Computed values

We ran PBEsol on a neutral missing Mg atom (next to 4 Ag, 8 Mg and 2 Zn) in ordered Mg2.5Zn0.5Ag (#55) (32-site supercell) and found that its DOS within ~0.4 eV of EF is 0.308 states/eV per atom.

We ran r2SCAN on S on the P site (site 4 of 4) in In3Ga3P4Sb2 (#25) (substituted fraction x = 1/8) and found that its computed maximum bandgap in the neighbourhood of the Fermi energy is 0.300 eV and its computed gap between the highest occupied and lowest unoccupied levels is 0.000 eV.

We ran PBEsol on Cu on the Fe site in Yb2FeS4 (#141) (substituted fraction x = 1/4) (remark: doubtful: the run may have ended in a false, metastable or unconverged electronic or spin state) and found that its ΔE_sub is 0.61 eV.

When a neutral Te vacancy in Ca3NTe (Pm-3m) (40-atom cell, from the pure elements) is calculated with r2SCAN-L (remark: doubtful: it includes the strain energy of another functional's geometry), the E_form is 3.67 eV.

We ran HSE06 on BaSrBi (#129) and found that its computed bandgap is 0.00 eV.

When a (110) film of La2AgCu (about 8 Å thick) is calculated with PBEsol, the unit-cell parameter a is 5.219 Å, the lattice constant b is 7.207 Å, the average nearest-neighbor distance is 3.047 Å and the separation of the outermost nuclei along the surface normal is 5.231 Å.

When the (0 1 0) facet of hafnium germanate (#18) (10.0 Å thick layer) is calculated with r2SCAN+rVV10, the E_vac − E_VBM is 6.78 eV.

We ran r2SCAN on the (11-20) facet of NaYSSe (#160) (4.0 Å thick layer) and found that its computed bandgap is 3.35 eV.

When the (1 0 1) facet of Hf4TaN4 (#87) (11.4 Å thick layer) is calculated with PBEsol, the work function is 3.37 eV.

We ran HSE06 on the (1 1 0) facet of MgHf2S4 (#12) (10.2 Å thick layer) (remark: doubtful: it includes the strain energy of another functional's geometry) and found that its surface energy per unit area is 0.74 J m⁻².

We ran BEEF-vdW on an atomically thin sheet of CuV2F12 (#2) (1-layer slab) and found that its total magnetic moment per atom is 0.07 Bohr magnetons per atom.

We ran rev-vdW-DF2 on an atomically thin sheet of HfTaS2Se2 (#8) (1-layer slab) (remark: doubtful: it includes the strain energy of another functional's geometry) and found that its ΔEf is -1.21 eV per atom.